## La3Pd3Ge, (010) film, about 9 Å thick (on the ordered crystal's own axes), with Lu for the outermost La
PBEsol results
density of electronic states g(E) within roughly 0.2 eV on either side of the Fermi level: 0.712 states/eV per atom

## RuRh4Pt4 intermetallic (space group I4/mmm)
HSE06 results
density of electronic states g(E) within roughly 0.2 eV on either side of the Fermi level: 0.958 states/eV per atom

## yttrium ruthenium indium germanide (Y3RuIn3Ge2) (space group P-62m), (10-10)-oriented surface, 18.8 Å thick
r2SCAN results
density of electronic states g(E) within roughly 0.2 eV on either side of the Fermi level: 0.434 states/eV per atom

## hafnium zirconium titanium nitride (Hf2ZrTiN4) (space group C2/m), (010)-oriented surface, 6.3 Å thick
LDA results
density of electronic states g(E) within roughly 0.2 eV on either side of the Fermi level: 0.504 states/eV per atom

## Rh3In (space group I4/mmm), (100) surface, 5.9 Å film
HSE06 results
density of electronic states g(E) within roughly 0.2 eV on either side of the Fermi level: 0.746 states/eV per atom

## RhAuGa3 intermetallic (space group C2/m), (110)-oriented surface, 13.1 Å thick
HSE06 results
density of electronic states g(E) within roughly 0.2 eV on either side of the Fermi level: 0.268 states/eV per atom

## vanadium tin sulfide (VSnS4) (space group Pmn21), freestanding sheet, 1L nanosheet
BEEF-vdW results
density of electronic states g(E) within roughly 0.2 eV on either side of the Fermi level: 0.388 states/eV per atom
spin polarisation of the electronic states near the Fermi level: 85.50 %
highest spin moment of any atom: 1.039 Bohr magnetons

## MgY5Sc4 intermetallic (space group P4/mmm)
WC results
density of electronic states g(E) within roughly 0.2 eV on either side of the Fermi level: 1.599 states/eV per atom

## ruthenium (Ru), (10-11)-oriented surface, 10.2 Å thick
PBEsol results
density of electronic states g(E) within roughly 0.2 eV on either side of the Fermi level: 1.048 states/eV per atom

## lanthanum platinum selenide (La6PtSe5) (space group C2/m), (010)-oriented surface, 19.1 Å thick
r2SCAN results
density of electronic states g(E) within roughly 0.2 eV on either side of the Fermi level: 0.648 states/eV per atom

## Sc3Ru3Ge2Si (space group P-62m), (10-10)-oriented surface, 17.9 Å thick
WC results
density of electronic states g(E) within roughly 0.2 eV on either side of the Fermi level: 0.436 states/eV per atom

## zirconium dodecaboride (ZrB12) (space group Fm-3m), (001)-oriented surface, 3.7 Å thick
LDA results
density of electronic states g(E) within roughly 0.2 eV on either side of the Fermi level: 0.487 states/eV per atom

## scandium hafnium nitride (ScHfN2) (space group R-3m), (11-20)-oriented surface, 7.9 Å thick
HSE06 results
density of electronic states g(E) within roughly 0.2 eV on either side of the Fermi level: 0.374 states/eV per atom

## MgV5Ru6 intermetallic (space group Immm), (001)-oriented surface, 18.9 Å thick
r²SCAN+rVV10 results
density of electronic states g(E) within roughly 0.2 eV on either side of the Fermi level: 0.911 states/eV per atom

## Au2AgZn intermetallic (space group P4/mmm), (110)-oriented surface, 8.3 Å thick
WC results
remark: doubtful
density of electronic states g(E) within roughly 0.2 eV on either side of the Fermi level: 0.314 states/eV per atom

## BaIr2GaSn intermetallic (space group P4/nmm)
HSE06 results
density of electronic states g(E) within roughly 0.2 eV on either side of the Fermi level: 0.332 states/eV per atom

## Mo3Cr4 intermetallic (space group I4/mmm), (110)-oriented surface, 10.5 Å thick
PBEsol results
density of electronic states g(E) within roughly 0.2 eV on either side of the Fermi level: 0.888 states/eV per atom

## yttrium nickel antimonide (YNi4Sb2) (space group P42/mnm), (100)-oriented surface, 7.4 Å thick
HISS+SOC results
density of electronic states g(E) within roughly 0.2 eV on either side of the Fermi level: 0.447 states/eV per atom

## hafnium selenide (Hf3Se) (space group Cmcm)
AM05 results
density of electronic states g(E) within roughly 0.2 eV on either side of the Fermi level: 0.625 states/eV per atom

## CaCuBi intermetallic (space group P4/nmm), (001)-oriented surface, 13.8 Å thick
r2SCAN results
remark: doubtful
density of electronic states g(E) within roughly 0.2 eV on either side of the Fermi level: 0.064 states/eV per atom

## 4H-silver, (11-20)-oriented surface, 8.6 Å thick
r2SCAN results
remark: doubtful
density of electronic states g(E) within roughly 0.2 eV on either side of the Fermi level: 0.137 states/eV per atom

## Y2ScAu2 intermetallic (space group P4/mbm), (101)-oriented surface, 11.8 Å thick
PBEsol results
density of electronic states g(E) within roughly 0.2 eV on either side of the Fermi level: 1.270 states/eV per atom

## vanadium hafnium tantalum carbide (VHfTaC3) (space group I4mm), (100)-oriented surface, 4.7 Å thick
HISS+SOC results
density of electronic states g(E) within roughly 0.2 eV on either side of the Fermi level: 0.218 states/eV per atom

## Fe4Ni intermetallic, (10-11)-oriented slab, slab thickness ca. 8 Å, Miller indices {733} in the underlying cubic lattice, Mn substitution at the outermost Fe positions
PBEsol results
density of electronic states g(E) within roughly 0.2 eV on either side of the Fermi level: 1.069 states/eV per atom
spin polarisation of the electronic states near the Fermi level: -35.57 %
highest spin moment of any atom: 3.386 Bohr magnetons

## Pt5Pd (space group P4/mmm), (110) surface, 5.9 Å film
HSE06 results
density of electronic states g(E) within roughly 0.2 eV on either side of the Fermi level: 0.898 states/eV per atom

## lanthanum iridium germanide (LaIrGe) (space group P213), (001)-oriented surface, 9.7 Å thick
HSE06 results
density of electronic states g(E) within roughly 0.2 eV on either side of the Fermi level: 0.464 states/eV per atom

## yttrium tantalum germanide (YTaGe) (space group P4/nmm), (100)-oriented surface, 6.0 Å thick
HSE06 results
density of electronic states g(E) within roughly 0.2 eV on either side of the Fermi level: 0.973 states/eV per atom

## TaIr5 intermetallic (space group Cmmm), (100)-oriented surface, 5.8 Å thick
PBEsol results
density of electronic states g(E) within roughly 0.2 eV on either side of the Fermi level: 1.185 states/eV per atom

## Mg4CuZn, (100) film, about 13 Å thick
optPBE-vdW results
density of electronic states g(E) within roughly 0.2 eV on either side of the Fermi level: 0.427 states/eV per atom

## Hf6Zr2N (space group Fm-3m), (111) surface, 20.6 Å film
optB88-vdW results
density of electronic states g(E) within roughly 0.2 eV on either side of the Fermi level: 1.156 states/eV per atom

## CeRuSn intermetallic (space group C2/m), (001)-oriented surface, 14.4 Å thick
HSE06 results
density of electronic states g(E) within roughly 0.2 eV on either side of the Fermi level: 0.386 states/eV per atom

## LaHfAu2Ga2 intermetallic (space group P-6m2), (11-20)-oriented surface, 8.9 Å thick
HSE06 results
density of electronic states g(E) within roughly 0.2 eV on either side of the Fermi level: 0.532 states/eV per atom